| Formula | Symmetry | Method | Formation energy from the elements [eV/atom] |
|---|---|---|---|
| AlGa4Ir2Co3 | C2/m, No. 12 | r2SCAN | -0.39 |